{"formula": "Ag1 Br2 Cl4 Cs2 In1", "sg": "I4/mmm, tetragonal", "xc": "PBE+D3(BJ)", "remark": "doubtful: the cell and its end members may not have kept one structure", "enthalpy of mixing ΔH_mix from the Fm-3m end members Cs2AgInBr6 and Cs2AgInCl6 [meV/atom]": 5.386}